Computed values

transition-state theory on optB88-vdW//r²SCAN+rVV10 gives the reaction O-[C3H7Cl2Si]* + HfCl4 → O-HfCl3* + [C3H7Cl2Si]Cl* at a full inhibitor layer of trichloro(propyl)silane (bound by Si(nPr)Cl3 + H* → SiC3H7Cl2* + HCl; 2.5 per nm²), less one molecule per cell, on amorphous HfO2 with 6.7×10¹⁴ OH/cm² (10 Pa gas pressure, 1.19 nm² cell) (remark: not checked against measurements; an unconfirmed saddle; one patch of a glass that a learned potential made; with estimated vibrations) a base-10 logarithm of the unimolecular rate constant from the adsorbed state in s⁻¹ at 250 °C of 0.1.
transition-state theory on optB88-vdW//r²SCAN+rVV10 predicts that dicarbonyl(cyclopentadienyl)(ethyl)ruthenium adsorbed on a full inhibitor layer of aniline (bound by aniline → C6H6N* + ½ H2; 4.5 per nm²), less one molecule per cell, on clean (100)-oriented TiN surface (10 Pa gas pressure, 1.78 nm² cell) (remark: not checked against measurements; with estimated vibrations) has a log₁₀ of the equilibrium fractional surface coverage of the undissociated molecule at 250 °C, reactions excluded of -4.9.
transition-state theory on r²SCAN+rVV10 predicts that the reaction [C4H12NSi]* + Mo(MeCp)(CO)2(NO) → [C4H12NSi]Mo(MeCp)(CO)(NO)* + CO (Mo(MeCp)(CO)2(NO) = dicarbonyl(methylcyclopentadienyl)(nitrosyl)molybdenum) at a full inhibitor layer of bis(dimethylamino)dimethylsilane (bound by SiMe2(NMe2)2 + H* → SiC4H12N* + C2H7N; 2.1 per nm²) on amorphous SiO2 with 4.1 OH per nm² (1.45 nm² cell, gas at 10 Pa) (remark: not checked against measurements; an unconfirmed saddle; one patch of a glass that a learned potential made; the slab has a lower form; with estimated vibrations) has a log₁₀ of the net reaction rate per surface site (s⁻¹) at 150 °C, side reactions ignored of -15.1, a log₁₀ of the net reaction rate per surface site (s⁻¹) at 250 °C, side reactions ignored of -12.4 and a log₁₀ of the net reaction rate per surface site (s⁻¹) at 350 °C, side reactions ignored of -10.6.
r²SCAN+rVV10 gives the reaction Al(iBu)3 → C12H26Al* + H* (by C-H scission; Al(iBu)3 = triisobutylaluminium) at a full inhibitor layer of aniline (bound by aniline → C6H6N* + ½ H2; 2.7 per nm²) on bare W(110) (1.48 nm² cell) a reacting C-H distance at the transition state of 1.46 Å, a reacting H-W distance at the transition state of 2.15 Å and a reacting C-W distance at the transition state of 2.84 Å.
rev-vdW-DF2//r²SCAN+rVV10 gives HfCl4 adsorbed on a full inhibitor layer of phenol (bound by phenol → C6H5O* + ½ H2; 4.7 per nm²) on Cu (111), bare (A = 1.48 nm² per cell) (remark: not checked against measurements) an adsorption energy of the intact molecule, negative when bound of -0.35 eV.
r²SCAN+rVV10 gives the reaction HfCl4 → HfCl3* + Cl* at a full inhibitor layer of 1-hexene (bound by BuCHCH2 → C6H11* + ½ H2; 4.4 per nm²), less one molecule per cell, on bare Ru(0001) (1.57 nm² cell) (remark: the inhibitors move aside, over an unknown barrier) a Bader partial charge on the reacting Ru atom in the transition-state structure of 0.21 e, a Bader partial charge on the reacting Hf atom in the transition-state structure of 2.23 e and a Bader partial charge on the reacting Cl atom in the transition-state structure of -0.53 e.